clean (110) surface of RuAl, Co atom (in C10H9Co2O4; bonded to 4 C and Co, and to 2 Al and Ru of the surface) of reacted dicobalt hexacarbonyl tert-butylacetylene (split into C10H9Co2O4 (on Al and Ru), 2 × CO (on Ru) and H (on Ru)), adsorbate coverage of 1.00 per nm² by r²SCAN ΔSCF on r²SCAN+rVV10 geometries (remark: not checked against measurements; other products may be lower; less sure for a transition metal in a compound) -> core-level Co 2p3/2 binding-energy shift (relative to Co bonded to 5 C and Co in gaseous CCTBA, after adding the adsorbate-free surface's work function) -2.70 eV, initial-state part of the Co 2p3/2 shift (relative to Co bonded to 5 C and Co in gaseous CCTBA, after adding the adsorbate-free surface's work function) -0.52 eV, final-state (screening) part of the Co 2p3/2 shift (relative to Co bonded to 5 C and Co in gaseous CCTBA, after adding the adsorbate-free surface's work function) -2.18 eV
cobalt disilicide (space group Fm-3m), unsupported (111) film with a thickness of 1.23 nm, made, [10-1] transport at 300 K, 12 atomic layers, two Si-terminated surfaces with an as-cut outer Si–Co interlayer distance of 0.77 Å by r²SCAN (remark: not checked against measurements) -> ballistic Landauer conductance per unit width at μ − E_F = -0.2 eV 13.6 G₀/nm, ballistic Landauer conductance per unit width at μ − E_F = -0.1 eV 13.7 G₀/nm, ballistic Landauer conductance per unit width at μ − E_F = +0.1 eV 12.1 G₀/nm, ballistic Landauer conductance per unit width at μ − E_F = +0.2 eV 10.3 G₀/nm
complex of one oxygen vacancy and 2 hydrogen atoms near the a-HfO2/a-InGa3Zn2O8 interface, at a depth of 0.1 Å in amorphous HfO2 from interface 2 by HSE06 (remark: one site in one model; one charge is only metastable; the passivant doesn't stay bonded at the defect; includes a wider rearrangement of the stack; this method missed its lab check) -> thermodynamic transition level ε(+4/+3) relative to the valence band maximum of amorphous InGa3Zn2O8 4.18 eV
gas-phase reaction [CuEt]2 → 2 CuEt by r²SCAN-D4//PBE0-D3(BJ) (remark: not checked against measurements; the dimer is a loose pair) -> heat of dissociation at 298 K 133.1 kJ/mol
a rearranged form of amorphous SiO2 with OH, after replacing 4.1 OH per nm² by Cl, 1.45 nm² cell by rev-vdW-DF2//r²SCAN+rVV10 (remark: a rebuilt layer, which a real surface needn't reach; one patch of a glass that a learned potential made) -> surface-modification-induced change in vacuum level relative to the electrostatic potential at the slab center 0.61 eV
amorphous ternary oxide containing indium and zinc in a mole ratio of 1 to 3, In atom (bonded to 6 O; 3.74 Å from the defect) at interstitial H (charge -1; as H on metal; nearest metals Zn at 1.6 Å, Zn at 1.7 Å, In at 2.7 Å, Zn at 2.7 Å and In at 2.8 Å) by r²SCAN (remark: not checked against measurements; a learned potential made the glass; usually not the lowest form at this charge; without the cell's charged background, about 0.2 eV higher per unit of positive charge; with the core hole its sign may differ) -> initial-state In 1s binding energy relative to the average for indium in the defect-free film 0.01 eV, defect-induced initial-state shift in the In 1s binding energy of the same atom -0.01 eV
amorphous ternary oxide containing indium and gallium in a mole ratio of 3 to 1, In atom (with a share of the trapped electrons; neighbours O at 2.10, 2.14, 2.19, 2.21 and 2.32 Å; nearest metal In at 3.00 Å; 2.23 Å from the defect) at an O vacancy (charge 0; the missing O was bonded to 3 In; nearest metals In at 1.8 Å, In at 2.2 Å, In at 2.3 Å, In at 2.8 Å and Ga at 3.8 Å) by r²SCAN (remark: not checked against measurements; a learned potential made the glass; with the core hole its sign may differ) -> initial-state In 1s binding energy relative to the average for indium in the defect-free film 0.27 eV, defect-induced initial-state shift in the In 1s binding energy of the same atom 0.40 eV
a-ZrO2/a-Al2O3 interface with a nearby oxygen vacancy, 0.3 Å from interface 2 in a-Al2O3, coordinated by 1 Al and 2 Zr by HSE06 (remark: one site in one model; one charge is only metastable; the defect moves or rebonds away from this site; not converged with the cell's size; a lower structure may be missing; this method missed its lab check) -> thermodynamic transition level ε(+2/+1) relative to the valence band maximum of amorphous ZrO2 5.72 eV, E_C − E_t (+2/+1, a-ZrO2) -0.65 eV, thermodynamic transition level ε(+2/+1) relative to the valence band maximum of amorphous Al2O3 5.33 eV, E_C − E_t (+2/+1, a-Al2O3) 0.11 eV
reaction MoO(CH3)Cl3* + H* → MoOCl3* + CH4* on the Mo(110) surface by harmonic transition-state theory on r²SCAN+rVV10//rev-vdW-DF2 (remark: the same calculation in rev-vdW-DF2 missed its lab check on barriers; only an estimate, as no saddle converged; a reactant or product has no intact minimum) -> log10(k_rev/s⁻¹) at 300 °C, per site at unit coverages 1.6
monoclinic (P21/c) HfO2 with Mg on 6.25% of the cation sites and compensating vacancies on 3.12% of the O sites, clamped to the polar phase's (001) plane at 0% biaxial strain, in its own lowest orientation, one quasi-random Hf30Mg2O62 cell by r²SCAN (remark: not checked against measurements) -> average low-frequency dielectric constant at constant strain 16.9, static relative permittivity perpendicular to the film plane, strain held fixed, long axis along the normal and twofold axis lying in the plane 14.8, mean high-frequency relative permittivity 4.43, smallest principal component of the clamped static dielectric tensor 14.6, intermediate principal static κ at fixed strain 17.8, largest eigenvalue of the static dielectric tensor at fixed strain 18.2
gas-phase reaction Ti(NMe2)4(thf) → Ti(NMe2)4 + THF, thf: tetrahydrofuran by PBE0-D3(BJ) (remark: a ligand is only loosely held) -> Ti-O bond distance to the departing ligand in the reactant complex 4.665 Å, total Wiberg-Mayer bond order to the dissociating ligand 0.00, total Bader charge of the departing ligand in the reactant complex -0.01 e, electronic dissociation energy to unrelaxed fragments 29 kJ/mol
amorphous In2O3, O atom (of a hydroxyl; neighbours In at 2.14 Å (which has 5 O), In at 2.25 Å (6 O); H at 0.989 Å; 0.99 Å from the defect) at interstitial H (charge +1; as a hydroxyl; nearest metals In at 2.7 Å, In at 2.7 Å, In at 2.8 Å, In at 3.1 Å and In at 3.3 Å), 1 eV broadening, energy scale calibrated to ZnO's measured peak by LAK with a full core hole on r²SCAN geometries (remark: such values missed their lab check; a learned potential made the glass; includes a lasting rearrangement of the glass) -> leading-edge position of the O K-edge XAS at σ_abs = 0.25 Mb 532.70 eV, center of gravity of the O K-edge absorption from 528 to 548 eV 538.93 eV, O K-edge XANES peak energy (peak 1 of 2) 534.9 eV, O K-edge XAS peak position (peak 2 of 2) 537.6 eV
ZrO2 in the polar orthorhombic Pca2_1 structure doped with Sn at 3.12% of cation sites and containing uncompensated O vacancies at 3.12% of O sites, zero stress, one Zr31SnO62 special quasirandom structure (SQS) by r²SCAN+rVV10 (remark: not checked against measurements) -> a lattice parameter 5.281 Å, b-axis length 5.055 Å, c-axis lattice constant 5.090 Å
amorphous In-Ga-Zn oxide (In:Ga:Zn = 1:3:2), O atom (bonded to 2 In and 1 Ga; 2.84 Å from the defect) at interstitial H (charge -1; as a hydroxyl; nearest metals Ga at 2.4 Å, Ga at 2.5 Å, Ga at 2.5 Å, Ga at 2.7 Å and In at 3.3 Å) by HSE06 on r²SCAN geometries (remark: such values missed their lab check; a learned potential made the glass; it may ionize in a larger cell; metals trap two of the electrons, and in HSE06 such forms are almost never as stable as charge +1) -> electric quadrupole coupling constant C_Q of the O-17 nucleus 4.08 MHz
splitting of cyclo[CH2CH2CH2CHCH2CH2CHCH] into cycloocta-1,5-diene and atomic hydrogen on ruthenium (0001) (all species adsorbed), cod: 1,5-cyclooctadiene by rev-vdW-DF2 (remark: not checked against measurements) -> reaction energy for separately adsorbed reactants and products -0.33 eV
interstitial Cl in amorphous Ga-Zn oxide (Ga:Zn = 2:1), at a site where it rests at charge -1 as a chloride ion, with Cl bonded to Zn at 2.22 Å, Fermi level at the conduction band minimum, against ½Cl2 by HISS (remark: a learned potential made the glass; not checked against measurements; one site in one model) -> E^f (q = -1) -1.86 eV
β-silicon carbide, phosphorus-on-silicon substitution by r²SCAN -> Q_Bader(P), q = +1 2.54 e
oxygen interstitial (O_i) in a-In-Ga-Zn-O with In:Ga:Zn = 2:3:1, at the position where it settles into a peroxide moiety at charge 0, one O bridging In atoms at 2.16 and 2.26 Å, the other bridging In atoms at 2.16 and 2.24 Å by HSE06 (remark: a learned potential made the glass; not checked against measurements, and a related check on crystals missed; the RPA puts such levels lower in energy; one site in one model) -> (-2/0) defect level below the bottom of the conduction band 1.38 eV
Heusler LiPd2Ge (space group Fm-3m), cell and coordinates from the r²SCAN meta-GGA by HSE06 + Boltzmann transport with a constant mean free path (remark: not checked against measurements; the lattice has imaginary phonons at 295 K in one or more functionals) -> relative resistivity change in a transverse magnetic field (orbital effect, averaged over three axes, B times mean free path of 100 T nm) 0.51 %, relative resistivity change in a transverse magnetic field (orbital effect, averaged over three axes, B times mean free path of 1000 T nm) 18 %, longitudinal orbital MR ratio [ρ(B) − ρ(0)]/ρ(0) at Bℓ = 100 T nm, three-axis mean 0.10 %, longitudinal orbital MR ratio [ρ(B) − ρ(0)]/ρ(0) at Bℓ = 1000 T nm, three-axis mean 3.8 %
elementary step cyclo[CH(SiH3)CHCHCHCH]* → c-C5H5* + SiH3* on the silicon-terminated tetragonal MoSi2(112) surface by harmonic transition-state theory on optB88-vdW//rev-vdW-DF2 (remark: the same calculation in rev-vdW-DF2 missed its lab check on barriers; a much lower path may exist) -> log10 of the forward rate coefficient in s⁻¹ at 200 °C -2.2, log10 of the forward rate coefficient in s⁻¹ at 300 °C 0.5, log10 of the forward rate coefficient in s⁻¹ at 400 °C 2.5, log10 of the reactive sticking probability at 300 °C -3.1
an isolated pair of neutral Se and Sr atoms, lowest electronic state found, relative to the separate atoms by scalar-relativistic PBE0 (remark: not checked against measurements) -> two-body interaction energy at 0.3 Å separation 8254.4 eV, two-body interaction energy at 0.35 Å separation 5583.7 eV, two-body interaction energy at 0.4 Å separation 3868.1 eV, two-body interaction energy at 0.45 Å separation 2769.1 eV, two-body interaction energy at 0.5 Å separation 2055.7 eV, two-body interaction energy at 0.6 Å separation 1125.4 eV
hexagonal gallium nitride, argon interstitial defect by DD-RSH-CAM (remark: the carriers may be the host's own; a lower state may be missing; this method missed its lab check on levels) -> no-phonon line energy for hole trapping by the defect in charge state 0 1.82 eV, lattice reorganization energy λ (h⁺ capture, initial q = 0) 0.92 eV, average phonon energy ⟨ħω⟩ for hole trapping at a defect of charge 0 61 meV, lower bound on the HR factor for hole capture at charge 0 15.1, classical barrier ΔE_b for non-radiative hole capture in the 0 charge state 0.22 eV, E_em (radiative h⁺ capture, initial charge 0) 0.91 eV
SiF adsorbed on Si-terminated C54-TiSi2(111) precovered with 8.8 Si per nm², 1.36 nm² cell by optB88-vdW//rev-vdW-DF2 (remark: the same calculation in rev-vdW-DF2 missed its lab check on clean surfaces; an adsorbed state may be short-lived) -> shift in adsorption energy vs. the clean surface (positive if weaker) 0.33 eV
neutral F loss channel in DEA to gaseous CF3CF2CH3 leaving CH3CF2CF2⁻ as a loosely bound complex, parent molecule: 1,1,1,2,2-pentafluoropropane by B2GP-PLYP-D3(BJ)//ωB97X-D3(BJ) (remark: not checked against measurements) -> thermodynamic threshold (T = 0 K) 3.73 eV
chlorine interstitial defect in a-In-Ga-O, In/Ga = 1/2, three-coordinate chloride site when q = -1, r(Ga–Cl) = 2.45 Å, r(In–Cl) = 2.50 and 2.67 Å, E_C − E_F = 0, ½Cl2 reference state by HSE06 (relaxed in HSE06) (remark: a learned potential made the glass; not checked against measurements; one site in one model; includes a lasting rearrangement of the glass) -> E^f (q = -1) -0.38 eV
clean Ge(001)-2×1, reaction SiHCl3(g) → SiHCl2* + Cl* (dissociative adsorption; the two halves go to the two atoms of one dimer) at whichever two nearby dimer atoms give the lowest path (bare Ge and bare Ge), 2.56 nm² cell by r²SCAN+rVV10 -> d(Si–Ge) at the TS (bond formed) 2.74 Å, d(Cl–Ge) at the TS (bond formed) 2.56 Å, TS bond length of the Si–Cl bond that is cleaved 2.18 Å, lower bound on ν‡ (imaginary mode, absolute value) 42 cm^-1
gaseous Ni(O2CH)2, name: bis(formato)nickel by ωB97M-V without VV10//ωB97X-D3(BJ) (remark: not checked against measurements; a ground state's spin is unsure) -> isotropic static electronic polarizability 8.45 Å^3
reaction 1/4 NiSi(s) + SiHCl3(g) → 1/4 NiSi2(s) + 3/4 SiCl4(g) + 1/2 H2(g) by optB88-vdW//rev-vdW-DF2 (remark: not checked against measurements) -> electronic energy of reaction 0.03 eV, reaction Gibbs energy at 200 °C with all gaseous species at partial pressures of 1 bar -0.04 eV, reaction Gibbs energy at 300 °C with all gaseous species at partial pressures of 1 bar -0.05 eV, reaction Gibbs energy at 400 °C with all gaseous species at partial pressures of 1 bar -0.06 eV
gas-phase reaction BMe2(SiMe3) → BMe2 + SiMe3 by a collision-limit estimate on ωB97M(2)//PBE0-D3(BJ) (remark: not checked against measurements) -> log10 of an upper bound on the high-pressure rate constant in s⁻¹ at 200 °C -20.4, log10 of an upper bound on the high-pressure rate constant in s⁻¹ at 300 °C -13.6, log10 of an upper bound on the high-pressure rate constant in s⁻¹ at 400 °C -8.8
ScBe5 (space group P6/mmm), r2SCAN structure by r²SCAN -> (ρ₀λ)_a, constant mean free path 11.8 ×10⁻¹⁶ Ω m², (ρ₀λ)_c, constant mean free path 11.5 ×10⁻¹⁶ Ω m², ρλ product (constant mean free path, from the direction-averaged conductivity) 11.7 ×10⁻¹⁶ Ω m²
gas-phase DEA reaction InHBr + e⁻ → InBr⁻ + H by ωB97M-V//ωB97X-D3(BJ) (remark: not checked against measurements) -> thermodynamic threshold (T = 0 K) 0.31 eV
gas-phase reaction Hf(OMe)3(OEt) → Hf(OMe)3 + OEt by ωB97M(2)//PBE0-D3(BJ) (remark: not checked against measurements) -> bond dissociation enthalpy at 298 K 486.7 kJ/mol